DFT results

DFT (r2SCAN) predicts that InB2As3 (Imm2) (on the lattice of GaB2As3) has a mean distance to the nearest neighbour of 2.118 Å and a mean distance from the In site to its 4 nearest neighbours of 2.515 Å.

DFT (r2SCAN) predicts that InGaBAlAs4 (Pm) (on the lattice of InGaBAlP4) has a mean distance to the nearest neighbour of 2.219 Å and a mean distance from the As site to its first shell of neighbours of 2.283 Å.

hybrid DFT (HSE06) predicts that Cd4Zn3S6Se (R3m) (+1% biaxial strain in the (0001) plane, other dimensions held) has a mean distance to the nearest neighbour of 2.460 Å, a shortest distance from Se to its first shell of neighbours of 2.468 Å and a longest distance from Se to its first shell of neighbours of 2.601 Å.

hybrid DFT (HSE06) gives La3Au3SbP2H3 (R3) (on the lattice of La3Au3SbAs2H3) a mean distance to the nearest neighbour of 2.193 Å and a mean distance from the P site to its 3 nearest neighbours of 2.524 Å.

DFT (r2SCAN) gives PbGeO4 (I-4m2) (on the lattice of SnGeO4) a mean distance to the nearest neighbour of 1.887 Å and a mean distance from the Pb site to its 6 nearest neighbours of 2.076 Å.

DFT (r2SCAN) predicts that Sc2AsSe (R-3m) (on the lattice of Sc2AsS) has a mean distance to the nearest neighbour of 2.655 Å and a mean distance from the Se site to its 6 nearest neighbours of 2.716 Å.

DFT (r2SCAN) predicts that ordered Hf0.5Ti0.5O2 (Pmn2_1) (on the lattice of HfZrO4) has a mean distance to the nearest neighbour of 2.027 Å and a mean distance from the Ti site to its 9 nearest neighbours of 2.334 Å.

hybrid DFT (HSE06) gives Li6PO5I (F-43m) (on the lattice of Li6PO5Br) a mean distance to the nearest neighbour of 1.853 Å and a mean distance from the I site to its 12 nearest neighbours of 2.929 Å.

DFT (r2SCAN) predicts that CdZn4Se4Te (Cm) (on the lattice of MgZn4Se4Te) has a mean distance to the nearest neighbour of 2.475 Å and a mean distance from the Cd site to its 4 nearest neighbours of 2.631 Å.

DFT (r2SCAN) predicts that MgLa2 (Cmcm) (+1% biaxial strain in the (001) plane, other dimensions held) has a mean distance to the nearest neighbour of 3.456 Å, a shortest distance from La to its first shell of neighbours of 3.443 Å and a longest distance from La to its first shell of neighbours of 4.204 Å.

DFT (r2SCAN) gives SrCuGe (P6_3/mmc) (+1.6% biaxial strain in the (11-20) plane, other dimensions held) a mean distance to the nearest neighbour of 2.741 Å, a shortest distance from Ge to its first shell of neighbours of 2.421 Å and a longest distance from Ge to its first shell of neighbours of 2.431 Å.

DFT (r2SCAN) predicts that ordered Mg0.5Cd0.5Te (P-4m2) (+3% biaxial strain in the (001) plane, other dimensions held) has a mean distance to the nearest neighbour of 2.865 Å, a shortest distance from Cd to its first shell of neighbours of 2.897 Å and a longest distance from Cd to its first shell of neighbours of 2.897 Å.

DFT (r2SCAN) gives AgTaO3 (C2/m) (+1.6% biaxial strain in the (010) plane, other dimensions held) a mean distance to the nearest neighbour of 1.972 Å, a shortest distance from O to its first shell of neighbours of 1.812 Å and a longest distance from O to its first shell of neighbours of 2.256 Å.

DFT (r2SCAN) gives RhPdZnAl (P4mm) (on the lattice of RhPdZnGa) a mean distance to the nearest neighbour of 2.592 Å and a mean distance from the Al site to its 14 nearest neighbours of 2.777 Å.

DFT (PBEsol) predicts that V5Si (R-3m) (on the lattice of Ti5Si) has a mean distance to the nearest neighbour of 2.658 Å and a mean distance from the V site to its first shell of neighbours of 2.840 Å.

DFT (r2SCAN) predicts that NaInSnO4 (I-4) (on the lattice of NaInGeO4) has a mean distance to the nearest neighbour of 1.995 Å and a mean distance from the Sn site to its 4 nearest neighbours of 1.943 Å.

DFT (r2SCAN) gives LaCuP (P6_3/mmc) (on the lattice of LaRhP) a mean distance to the nearest neighbour of 2.645 Å and a mean distance from the Cu site to its 3 nearest neighbours of 2.378 Å.

DFT (r2SCAN) gives Pb2BiSbSe5 (Cm) (on the lattice of Sn2BiSbSe5) a mean distance to the nearest neighbour of 2.806 Å and a mean distance from the Pb site to its 6 nearest neighbours of 3.025 Å.

DFT (r2SCAN) predicts that TiRuAl2 (Fm-3m) (on the lattice of TiAgAl2) has a mean distance to the nearest neighbour of 2.754 Å and a mean distance from the Ru site to its 8 nearest neighbours of 2.754 Å.

r2SCAN+D3(BJ) predicts that Ga6Se5S (P3m1) (+2.4% uniaxial strain along [1-100], other dimensions held) has a mean distance to the nearest neighbour of 2.434 Å, a shortest distance from Ga to its first shell of neighbours of 2.380 Å and a longest distance from Ga to its first shell of neighbours of 2.472 Å.

DFT (r2SCAN) predicts that MoO3 (R-3c) (remark: doubtful) has a mean distance to the nearest neighbour of 1.897 Å.

hybrid DFT (HSE06) gives IrPS (P2_13) (+3.6% uniaxial strain along [001], other dimensions held) a mean distance to the nearest neighbour of 2.237 Å, a shortest distance from P to its first shell of neighbours of 2.182 Å and a longest distance from P to its first shell of neighbours of 2.389 Å.

DFT (r2SCAN) gives Ga2Al4N5P (P3m1) (+2.25% biaxial strain in the (11-20) plane, other dimensions held) a mean distance to the nearest neighbour of 1.963 Å, a shortest distance from N to its first shell of neighbours of 1.918 Å and a longest distance from N to its first shell of neighbours of 2.007 Å.

DFT (PBEsol) gives Sc4AsTe3 (Cmmm) (on the lattice of La4AsTe3) a mean distance to the nearest neighbour of 2.994 Å and a mean distance from the Sc site to its 6 nearest neighbours of 3.178 Å.

DFT (r2SCAN) predicts that BaMgAlSn2 (I-4m2) (+0.75% shear strain between [001] and [100]) has a mean distance to the nearest neighbour of 3.028 Å, a shortest distance from Mg to its first shell of neighbours of 2.870 Å and a longest distance from Mg to its first shell of neighbours of 2.878 Å.

DFT (r2SCAN) predicts that LiTlZrF6 (P312) (+3% biaxial strain in the (0001) plane, other dimensions held) has a mean distance to the nearest neighbour of 2.126 Å, a shortest distance from F to its first shell of neighbours of 2.023 Å and a longest distance from F to its first shell of neighbours of 2.103 Å.

DFT (r2SCAN) predicts that YZrInGa (P4mm) (on the lattice of ScZrInGa) has a mean distance to the nearest neighbour of 2.962 Å and a mean distance from the Y site to its 12 nearest neighbours of 3.101 Å.

hybrid DFT (HSE06) gives Sr2HfO4 (Pbam) (+3% biaxial strain in the (001) plane, other dimensions held) a mean distance to the nearest neighbour of 2.235 Å, a shortest distance from O to its first shell of neighbours of 2.088 Å and a longest distance from O to its first shell of neighbours of 2.174 Å.

DFT (r2SCAN) gives Ru4Al3Sn (Pmmm) (on the lattice of Ru4Al3Ge) a mean distance to the nearest neighbour of 2.542 Å and a mean distance from the Sn site to its 8 nearest neighbours of 2.613 Å.

DFT (r2SCAN) gives half-Heusler HfRhBi (on the lattice of HfRhSb) a mean distance to the nearest neighbour of 2.713 Å and a mean distance from the Bi site to its 4 nearest neighbours of 2.713 Å.

DFT (r2SCAN) gives MgCu2Zn2O5 (R3m) (on the lattice of MgCd2Zn2O5) a mean distance to the nearest neighbour of 2.018 Å and a mean distance from the Cu site to its 4 nearest neighbours of 2.067 Å.

DFT (r2SCAN) predicts that Al3GaS4Te2 (Cm) (remark: doubtful: two programs disagree under PBEsol) has a mean distance to the nearest neighbour of 2.340 Å.